Simulation summary

Within r2SCAN+U, Cu3Li2F8 (P4_332, #212) is found to have an average volume per atom of 11.8 A^3/atom.

BiLa2 (I4/mmm, #139) was studied in r2SCAN+rVV10, where its formation energy from the elements equals -0.93 eV per atom.

Within r2SCAN meta-GGA, B2 TcTi is found to have a formation energy from the elements of -0.53 eV per atom.

Within r2SCAN meta-GGA, Zn2CdO3 (Cmc2_1, #36) is found to have a magnetic moment per atom of 0.00 Bohr magnetons per atom.